{"formula": "HfZn", "sg": "Cmcm", "xc": "r2SCAN", "average surface energy γ_avg of the Wulff particle [J/m2]": 1.79, "percentage of total facet area from the dominant form in the equilibrium morphology [%]": 41, "flatness of the equilibrium crystal habit": 1.04, "degree of elongation of the equilibrium particle shape": 1.02, "sphericity Ψ of the equilibrium particle shape": 0.95, "energy of formation for a particle 5 nanometres in size [eV/atom]": 0.036}